GFN1-xTB (tight binding) run on InGa₅N₆ (P3m1, No. 156) finished: cell volume per atom = 13.6 Å³/atom